{"formula": "trigonal ScCu2GaO4", "sg": "P-3m1", "case": "Ga_Sc (q = 0) defect, vs. pure elements, 32 atoms/cell", "xc": "r²SCAN+D3(BJ)-ATM", "energy of formation [eV]": 4.46}
{"formula": "rhombohedral Y2Sc2InN5", "sg": "R3m", "case": "Sc_Y (q = 0) defect (site 2 of 2), vs. pure elements, 30 atoms/cell", "xc": "MACE-MPA-0 (machine-learned potential)", "energy of formation [eV]": -0.38}
{"formula": "SC16 gallium arsenide", "case": "V_As (q = 0) defect, As-rich limit, 32-atom supercell", "xc": "rSCAN", "remark": "doubtful: it includes the strain energy of another functional's geometry", "energy of formation [eV]": 2.68}
{"formula": "trigonal Se", "sg": "P3221", "case": "neutral Li interstitial, 27-atom cell, from the pure elements", "xc": "PBE+D3(BJ)", "remark": "doubtful", "energy of formation [eV]": -0.72}
{"formula": "Si2CO6", "sg": "C2", "case": "neutral H interstitial, 36-atom cell, from the pure elements", "xc": "MACE-MPA-0 (machine-learned potential)", "energy of formation [eV]": 0.41}
{"formula": "SiGe", "sg": "R-3m", "case": "neutral H interstitial, 52-atom cell, Ge-rich", "xc": "SevenNet-0 (machine-learned potential)", "energy of formation [eV]": 0.79}
{"formula": "tetragonal scheelite bismuth vanadate", "case": "neutral interstitial vanadium, vs. pure elements, 24 atoms/cell", "xc": "LDA", "remark": "doubtful: it includes the strain energy of another functional's geometry", "energy of formation [eV]": 0.11}
{"formula": "rhombohedral ordered Sn0.1Ge0.1Si0.8", "sg": "R3m", "case": "V_Si (q = 0) defect (site 8 of 8), vs. pure elements, 30 atoms/cell", "xc": "PET-MAD-S 1.6 (machine-learned potential)", "energy of formation [eV]": 3.28}